{"formula": "Zr3TaFe4", "sg": "P4/mmm", "xc": "DFT-r2SCAN", "number of electrons in occupied 4d states per Zr atom": 3.2, "mean energy of the filled zirconium 4d states measured from the Fermi level [eV]": -2.23, "number of electrons in occupied 5d states per Ta atom": 4.0, "mean energy of the filled tantalum 5d states measured from the Fermi level [eV]": -2.69, "number of electrons in occupied 3d states per Fe atom": 6.9, "mean energy of the filled iron 3d states measured from the Fermi level [eV]": -1.77}
{"formula": "Cs2TcO4", "sg": "Pnma", "xc": "DFT-r2SCAN", "total magnetic moment per atom [μB/atom]": 0.00}
{"formula": "Mn3Cr2Sn(PO4)6", "sg": "P1", "xc": "r2SCAN+U", "enthalpy of formation [eV/atom]": -2.29}
{"formula": "RaPdPoO6", "sg": "P312", "xc": "DFT-r2SCAN", "calculated E_g^dir [eV]": 1.86, "calculated E_g (with SOC) [eV]": 1.80}
{"formula": "Na2CaHfH8", "sg": "I-4", "xc": "DFT-r2SCAN", "unsigned quadrupole coupling constant (QCC) of Hf [MHz]": 1552, "highest ν_NQR(Hf) [MHz]": 333}
{"formula": "Sm6TcO12", "sg": "R-3", "xc": "r2SCAN shifted to the HSE06 gap", "ordinary refractive index at 589 nm": 2.29, "RI at 589 nm (along c)": 2.24}
{"formula": "Ca2Zn6Sn", "sg": "P-3m1", "xc": "DFT-r2SCAN", "small-sphere absorption in water over the 400–700 nm range [μm²/μm³]": 14, "small-sphere absorption in water over the 700–1350 nm range [μm²/μm³]": 2.8}
{"formula": "KCoTc2O8", "sg": "P-3", "xc": "r2SCAN+U", "resistivity × MFP, worst axis [×10⁻¹⁶ Ω m²]": 100, "transport spin polarization P_t [%]": -100}
{"formula": "La2Ni3In5", "sg": "Cmc21", "xc": "DFT-r2SCAN", "La 5d contribution to N(E_F) in states per eV per La atom": 0.73, "La 4f contribution to N(E_F) in states per eV per La atom": 0.098, "Ni 3d contribution to N(E_F) in states per eV per Ni atom": 0.53, "In 5s contribution to N(E_F) in states per eV per In atom": 0.055, "In 5p contribution to N(E_F) in states per eV per In atom": 0.46}
{"formula": "NaRhF4", "sg": "P21/c", "xc": "r2SCAN shifted to the HSE06 gap", "absorption threshold for vertical transitions at α = 1 μm⁻¹ [eV]": 3.49, "calculated blueshift of the absorption onset from the bandgap [eV]": 0.11, "absorption threshold for vertical transitions at α = 10 μm⁻¹ [eV]": 3.75, "absorption coefficient at 589 nm from direct transitions [per μm]": 0.00, "η_max of an ideal 0.5 μm thick solar cell (direct transitions only) [%]": 1.4}
{"formula": "Tl2PbNpCl8", "sg": "P2/m", "xc": "r2SCAN+rVV10", "Np magnetic moment [Bohr magnetons]": 2.85}
{"formula": "RbLaSe2", "sg": "R-3m", "xc": "r2SCAN+rVV10", "number of electrons in occupied 4p states per Rb atom": 6.0, "normalized first moment of the occupied Rb 4p projected density of states about the VBM [eV]": -10.04, "number of electrons in occupied 5d states per La atom": 1.7, "number of electrons in occupied 4f states per La atom": 0.2, "normalized first moment of the occupied La 4f projected density of states about the VBM [eV]": -0.56, "number of electrons in occupied 4p states per Se atom": 4.9}